crystal & symmetry & case & functional & D(E) averaged from about 0.4 eV below to about 0.4 eV above E$_F$ [states/eV per atom] & DOS spin polarization near E$_F$ [%] & total spin moment per cell [Bohr magnetons] & max. atomic spin moment m$_s$ [Bohr magnetons] \\
\hline
Co$_3$Pt$_4$Ni & I4/mmm & neutral Ni on the Co site (Ni$_{\mathrm{Co}}$) (next to 4 Ni and 8 Pt), 32-atom cell & GGA-PBEsol & 1.221 & -45.38 & 30.2 & 1.919 \\